Simulation summary

At the ωB97X-D3(BJ) level, gaseous SnCl3(hfac)⁻ (doublet, anion of: trichloro(hexafluoroacetylacetonato)tin) shows a length of the shortest bond between central Sn and ligand Cl of 2.328 Å, a longest centre–ligand distance r$_{max}$(Sn–Cl) of 2.361 Å, a length of the shortest bond between central Sn and ligand O of 2.007 Å, a longest centre–ligand distance r$_{max}$(Sn–O) of 2.047 Å, a smallest angle between two Sn–Cl bonds at the same Sn atom of 92 ° and a θ$_{max}$(Cl–Sn–Cl) of 118 °.